DFT results

crystal	functional	result
I4/mcm Zr2Si(001) on P-6m2 NbN(10-10)	r2SCAN+rVV10	interfacial work of separation 3.77 J/m²; shortest interatomic distance across the interface 2.22 Å; work function of Zr2Si minus that of NbN -1.39 eV
film of gold(111) on ditantalum nitride (0001)	r2SCAN+rVV10	interfacial work of separation 4.72 J/m²; shortest interatomic distance across the interface 2.79 Å; work function of Au minus that of Ta2N 0.18 eV
molybdenum(110)/monolayer gallium(II) sulfide	r2SCAN+rVV10	ideal work of separation (unrelaxed) 1.348 J/m²; height of the monolayer above the substrate surface 2.29 Å; contact work function 4.701 eV; ΔE_vac on adding the sheet -0.305 eV
diamond(100) contacted by trimolybdenum silicide	r2SCAN	specific interface energy γi 4.46 J/m²